First-principles data

| Formula | Symmetry | Functional | max. atomic-sphere spin moment m_s [μB] |
|---|---|---|---|
| tetragonal FeNiCu | P4/nmm | r2SCAN meta-GGA | 2.91 |